Simulation summary

Mg2Ti3 (space group R-3m), -0.8% biaxial strain parallel to (0001); MACE-MPA-0 (machine-learned potential) (remark: without LO-TO splitting); maximum zone-center phonon frequency (no LO-TO splitting): 276 cm^-1
GaAgMg2Se4 (space group I-42m), applied [100]–[001] shear of +2.25%; HISS; calculated band gap: 2.90 eV
FeSr2O2F2 (space group I4/mmm), -3.6% axial strain in the [110] direction; hybrid DFT (HSE06); largest atomic spin magnetic moment: 3.551 μ_B; strain-induced change in total energy: 12.67 meV per atom; tension-positive uniaxial stress: -7.556 GPa
InGa3Al2Sb6 (space group Pmm2); DFT (PBEsol); atomic volume: 29.8 Å^3/atom
ZnZr5 (space group P4/mmm); DFT (r2SCAN) (remark: without LO-TO splitting); maximum zone-center phonon frequency (no LO-TO splitting): 188 cm^-1
CdPd5 (space group P2/m); DFT (LDA); calculated band gap: 0.00 eV
Sr4BaN2Te2 (space group C2/m); PBEsol0; calculated lowest direct bandgap: 2.245 eV; GH: 17.32 GPa; polycrystalline Young's modulus (Hill): 44.23 GPa; Hill-averaged Poisson ratio: 0.277; longitudinal sound velocity vl (polycrystalline): 3.473 km/s; aggregate shear-wave velocity VS: 1.930 km/s
Sr3SeTe2 (space group P-3m1); DFT (r2SCAN); formation energy: -2.14 eV atom⁻¹
SnAl4Sb (space group P4/mmm); DFT (LDA); formation energy: 0.19 eV atom⁻¹
AlRuCl6 (space group R-3m); DFT (LDA) (remark: not the ground state); largest atomic spin magnetic moment: 0.716 μ_B
NbZr5C6 (space group P-3m1); PBEsol+DMFT; max. long-lived d moment (PM state): 0.064 μ_B; largest instantaneous d-electron local moment: 1.645 μ_B; quasiparticle mass renormalisation: 1.021
Al2Zn3O6 (space group R3m), at the lattice parameters of Zn3Ga2O6; RS-DDH; calculated lowest direct bandgap: 4.305 eV
TiS (space group P63/mmc); r2SCAN+rVV10; electronic density of states near the Fermi level (within about 0.2 eV): 0.601 states/eV per atom; Fermi-surface average of vF: 2.759 10⁵ m/s
MgBaSbH (space group P3m1); GLLB-SC; calculated lowest direct bandgap: 3.620 eV
Ti4AgAl3 (space group I4/mmm); hybrid DFT (HSE06); electronic density of states near the Fermi level (within about 0.2 eV): 0.683 states/eV per atom; GH: 59.39 GPa; polycrystalline Young's modulus (Hill): 153.3 GPa; elastic stiffness constant C11: 175.5 GPa; elastic stiffness constant C12: 87.88 GPa; elastic stiffness constant C13: 98.42 GPa
lead monoxide (space group P6_3mc); vdW-DF; min. optical phonon freq. at Γ (imag. as negative): 10.33 cm^-1
Mo2CuRh (space group Pmm2); vdW-DF2; electronic density of states near the Fermi level (within about 0.2 eV): 0.733 states/eV per atom; Fermi-surface average of vF: 3.996 10⁵ m/s
TiSn2S3Se3 (space group P3m1); rVV10; theoretical density: 4.748 g/cm^3; mean nearest-neighbour (NN) spacing: 2.619 angstrom; length of lattice vector a: 3.737 angstrom; lattice constant c: 17.88 angstrom; average distance from the Sn site to its 6 nearest neighbors: 2.675 angstrom
ZrSe (space group P6_3/mmc); hybrid DFT (HSE06); electronic density of states near the Fermi level (within about 0.4 eV): 0.282 states/eV per atom
Ta3Nb3Pt2 (space group R32); LDA (VWN) (remark: doubtful: the average over energy may be far from the value at the Fermi level itself, and can even change the other way); electronic density of states near the Fermi level (within about 0.2 eV): 1.193 states/eV per atom
Sr8SbAs3 (space group Amm2); DFT (r2SCAN); formation energy: -1.04 eV atom⁻¹
Al4PdNiRu4 (space group Amm2); BEEF-vdW (remark: doubtful: the cell and its end members may not have kept one structure); excess enthalpy over a mechanical mixture of I4mm Ru2NiAl2 and I4mm Ru2PdAl2: 18.60 meV per atom
CdZr4 (space group I4/mmm); SG4; calculated band gap: 0.00 eV
Zn3MgS3Te (space group Pmn2_1); DD-PBE0; calculated band gap: 3.33 eV